Simulation summary

According to HSEsol, WMo2Al (P4_2/mmc, tetragonal) has a density of states within about 0.4 eV of the Fermi level of 0.354 states/eV per atom.
At the r²SCAN level, Pt substituting for Ag in AgTaS3 (Cmcm) (1 in 6) shows a density of states within about 0.4 eV of the Fermi level of 0.162 states/eV per atom.
According to GGA-PBEsol, S substituting for O in CaAcOsO6 (P312) (1 in 18) has a density of states within about 0.4 eV of the Fermi level of 0.484 states/eV per atom, a spin polarisation near the Fermi level of 29.46 %, a net spin moment of the cell of 2.852 μB and a largest spin moment on one atom of 0.728 μB.
At the HSE level, Rb on the Ba site in Ba4Zn4N (I4/mmm, tetragonal) (1/16 substitution) shows a density of states within about 0.4 eV of the Fermi level of 0.623 states/eV per atom.
At the DFT-LDA level, a (0001)-oriented surface of Ni2Se3 (R-3c, rhombohedral) (film 5.2 angstroms in thickness) shows a density of states within about 0.4 eV of the Fermi level of 0.900 states/eV per atom, a spin polarisation near the Fermi level of -12.98 % and a largest spin moment on one atom of 0.610 μB.
At the r²SCAN level, In on the Ni site in β1-Ni3Si (1/24 substitution) shows a density of states within about 0.4 eV of the Fermi level of 0.498 states/eV per atom.
At the HSE level, a neutral Y vacancy (8-fold site) in Y5Ru4Ga (P4/mmm) (40-atom cell) shows a density of states within about 0.4 eV of the Fermi level of 0.524 states/eV per atom.
According to rVV10, Hf2TaS4Se2 (P3m1) has a density of states within about 0.4 eV of the Fermi level of 0.289 states/eV per atom.
According to GGA-PBEsol, Rh3Bi2S2 (R-3m, rhombohedral) has a density of states within about 0.4 eV of the Fermi level of 0.502 states/eV per atom.
At the GGA-PBEsol level, C on the N site (next to 6 Nb) in TiNb2N3 (P-6m2, hexagonal) (1/12 substitution) shows a density of states within about 0.4 eV of the Fermi level of 0.505 states/eV per atom.
At the r2SCAN+SOC level, a neutral interstitial N atom in La3Ir4P4 (Immm, orthorhombic) (calculated in a cell of 33 atoms) shows a density of states within about 0.4 eV of the Fermi level of 0.370 states/eV per atom.
At the DFT-LDA level, In on the Bi site in Pd2BiO4 (P-1, triclinic) (1/4 substitution) shows a density of states within about 0.4 eV of the Fermi level of 0.226 states/eV per atom.
At the HSE level, a neutral Mo-on-Sc antisite in Sc2MoAl3 (R-3m) (24-atom cell) shows a density of states within about 0.4 eV of the Fermi level of 0.523 states/eV per atom.
At the GAM level, PtBiSb (P2_13, cubic) shows a density of states within about 0.4 eV of the Fermi level of 0.350 states/eV per atom.
At the r²SCAN level, Y5CS5 (P-1, triclinic) shows a density of states within about 0.4 eV of the Fermi level of 0.201 states/eV per atom.
According to r²SCAN, Cr on the Si site in fluorite-type CoSi2 (Fm-3m, cubic) (1/16 substitution) has a density of states within about 0.4 eV of the Fermi level of 0.352 states/eV per atom.